Q: What does DFT (LDA) give for cobalt blue (Al2CoO4) (-2.4% uniaxial strain along [110])?
A: The total magnetic moment per atom is 0.00 Bohr magnetons per atom.